Simulation summary

With PET-OMat-S (machine-learned potential), we obtain for Zr₃Ge₃N₈ (R3, No. 146) a lowest optical phonon frequency at Γ (imaginary shown as negative) of 90.51 cm^-1.
With PBE, we obtain for CdZn₄SSe₄ (R3m, No. 160) a lowest optical phonon frequency at Γ (imaginary shown as negative) of 30.04 cm^-1.